Simulation summary

## TaOs2Be (space group Fm-3m)
r2SCAN results
calculated density: 17.02 g cm⁻³
cohesive energy (E_coh): 7.25 eV/atom
electronic DOS g(E_F): 0.65 per eV per atom

## CuHf5Sn3 (space group P63/mcm)
r2SCAN results
calculated density: 11.89 g cm⁻³
energy above the lowest-energy combination of other phases: -20 meV atom⁻¹
cohesive energy (E_coh): 5.47 eV/atom
electronic DOS g(E_F): 0.76 per eV per atom

## O7P2Si (space group R-3)
r2SCAN results
calculated density: 2.89 g cm⁻³
energy above the lowest-energy combination of other phases: 7 meV atom⁻¹
cohesive energy (E_coh): 5.63 eV/atom
observed: O7P2Si (AIII, monoclinic, P21/c): density 3.046 g/cm³ (single crystal, X-ray density, X-ray diffraction)

## Co2Cs2O5 (space group R-3m)
r2SCAN+rVV10 results
calculated density: 4.67 g cm⁻³
energy above the lowest-energy combination of other phases: 118 meV atom⁻¹
cohesive energy (E_coh): 4.21 eV/atom